Computed values

formula; symmetry; system; theory; remark; result
O6Sc3Y; Ia-3, cubic; native scandium interstitial; DD-RSH-CAM; -; photoluminescence linewidth at 300 K for recombination of a valence-band hole with the defect in charge state +2 0.62 eV
Al2As2Ga2O9; Pbam, orthorhombic; substitutional vanadium on the arsenic site; r2SCAN with HSE06 band edges; -; FWHM at 300 K of the luminescence from electron capture by a centre of charge +1 0.77 eV
ilmenite-type LiNbO3; R-3, rhombohedral; substitutional titanium on the niobium site; r2SCAN with HSE06 band edges; -; FWHM at 300 K of the luminescence from electron capture by a centre of charge 0 0.75 eV
chromatite (CaCrO4); -; native calcium interstitial; r2SCAN with HSE06 band edges; further charges may be stable; photoluminescence linewidth at 300 K for recombination of a valence-band hole with the defect in charge state +1 0.48 eV
C7Y4; P2_1/c, monoclinic; substitutional aluminum on the carbon site, atomic position 4e: 0.3, 0.65, 0.24; r2SCAN with HSE06 band edges; -; FWHM at 300 K of the luminescence from electron capture by a centre of charge 0 0.35 eV
Li6Ho(BO3)3; P21/c; Li vacancy, site 4e at 0.43 0.0 0.32; r2SCAN with HSE06 band edges; further charges may be stable; FWHM at 300 K of the luminescence from electron capture by a centre of charge 0 0.94 eV
ordered MgTe0.5Se0.5; P3m1, trigonal; substitutional manganese on the magnesium site, 1b site (1/3, 2/3, 0.46); r2SCAN+rVV10 with HSE06 band edges; -; FWHM at 300 K of the luminescence from electron capture by a centre of charge +1 0.27 eV
Be2N3P; Cmc2_1, orthorhombic; substitutional magnesium on the beryllium site; r2SCAN with HSE06 band edges; further charges may be stable; FWHM at 300 K of the luminescence from electron capture by a centre of charge +1 0.66 eV